First-principles data

one Cl2 molecule interacting with a free-standing graphene sheet with a ring hexavacancy whose 6 edge atoms are each bonded to one H atom / r²SCAN+rVV10 (remark: r2SCAN+rVV10 missed its lab check on the few such cases measured; Cl comes free of the sheet; one such state, which may not be the lowest) / energy relative to the free gas (dissociated): -0.69 eV
individual CH4 molecule on an unsupported, one-atom-thick h-BN membrane perforated by removing one six-atom ring, with each of the 6 rim atoms bonded to one hydrogen atom / HSE06-D3(BJ) on r²SCAN+rVV10 geometries (remark: r2SCAN+rVV10 missed its lab check on the few such cases measured; partly strain, at r2SCAN+rVV10's lattice constant) / energy relative to the free gas (at the transition state for passing through): 2.06 eV / barrier to pass through the sheet from its deepest physisorption well: 2.19 eV